DFT results

Formula & Space group & Theory & Result \\
\hline
W$_{4}$CrNb$_{5}$ & Cm, No. 8 & DFT (r2SCAN) & calculated density 12.64 g/cc; mean nearest-neighbor separation 2.720 Å; a 13.26 Å; b-axis lattice constant 4.522 Å; c 5.541 Å; lattice angle β of the conventional cell 98.03 degrees \\
ordered Ca$_{5}$N$_{2}$Se$_{1.5}$S$_{0.5}$ & P1, No. 1 & hybrid DFT (HSE06) & calculated density 3.101 g/cc; mean nearest-neighbor separation 2.495 Å; a 7.026 Å; b-axis lattice constant 7.064 Å; c 8.930 Å; mean separation ⟨d⟩ between selenium and its 7 closest neighbors 2.974 Å \\
Ni$_{4}$Zr$_{3}$Si$_{3}$Ge & Imm2, No. 44 & DFT (r2SCAN) & calculated density 7.003 g/cc; mean nearest-neighbor separation 2.456 Å; a 3.864 Å; b-axis lattice constant 12.76 Å; c 6.399 Å; mean separation ⟨d⟩ between germanium and its 6 closest neighbors 2.616 Å \\
V3MoRu12 & Imm2 & DFT (PBEsol) & calculated density 11.33 g/cc; mean nearest-neighbor separation 2.588 Å; a 5.401 Å; b-axis lattice constant 8.504 Å; c 9.332 Å; mean separation ⟨d⟩ between vanadium and its 12 closest neighbors 2.657 Å \\
Bi2In2GaSbSe9 & Cm & HSE06+D3 & calculated density 6.413 g/cc; mean nearest-neighbor separation 2.675 Å; a 21.09 Å; b-axis lattice constant 3.906 Å; c 9.965 Å; lattice angle β of the conventional cell 102.2 degrees \\
Sn$_{2}$AgCu$_{3}$S$_{4}$Se$_{2}$ & P1, No. 1 & DFT (r2SCAN) & calculated density 5.156 g/cc; mean nearest-neighbor separation 2.356 Å; a 6.559 Å; b-axis lattice constant 6.811 Å; c 6.835 Å; mean separation ⟨d⟩ between silver and its 4 closest neighbors 2.577 Å \\
GeCr$_{2}$VSe$_{4}$S$_{2}$ & P1, No. 1 & DFT (PBEsol) & calculated density 5.344 g/cc; mean nearest-neighbor separation 2.411 Å; a 6.256 Å; b-axis lattice constant 6.260 Å; c 6.585 Å; mean separation ⟨d⟩ between selenium and its 4 closest neighbors 2.526 Å \\
ordered Cs$_{0.75}$Rb$_{0.25}$SrSb & I4mm, No. 107 & hybrid DFT (HSE06) & calculated density 3.819 g/cc; mean nearest-neighbor separation 3.492 Å; a 8.080 Å; c 17.60 Å; mean shortest distance from Rb to any other atom 3.792 Å; mean shortest distance from Cs to any other atom 3.833 Å \\